NaBaLaWO6 (F-43m, no. 216)
functional: GGA-PBEsol
density: 6.201 g/cm³
mean distance to the nearest neighbour: 2.186 Å
lattice constant a: 8.528 Å
mean distance from the La site to its 6 nearest neighbours: 2.338 Å

Sr2AuZn (Amm2, no. 38)
functional: r²SCAN
density: 5.994 g/cm³
mean distance to the nearest neighbour: 2.992 Å
lattice constant a: 4.520 Å
lattice constant b: 4.567 Å
lattice constant c: 11.75 Å
mean distance from the Au site to its 2 nearest neighbours: 2.678 Å

Hf3Cu2Ag (Cmm2, no. 35)
functional: r²SCAN
density: 12.12 g/cm³
mean distance to the nearest neighbour: 2.731 Å
lattice constant a: 4.692 Å
lattice constant b: 14.07 Å
lattice constant c: 6.399 Å
mean distance from Cu to its 9 nearest neighbours: 2.762 Å

ZrTa2MoB4 (Pmm2, no. 25)
functional: r²SCAN
density: 10.69 g/cm³
mean distance to the nearest neighbour: 2.135 Å
lattice constant a: 3.153 Å
lattice constant b: 3.300 Å
lattice constant c: 8.842 Å
mean distance from the Mo site to its 7 nearest neighbours: 2.416 Å